Simulation summary

- freestanding (001)-oriented rutile TiO2 (P42/mnm) film 10 cation layers thick, unpassivated: one-shot HSE06 on r2SCAN+rVV10 orbitals and geometries (remark: not checked against measurements; these methods wrongly put other TiO2 phases below rutile) relative energy with respect to the bulk rutile phase (P42/mnm) 345.0 meV per cation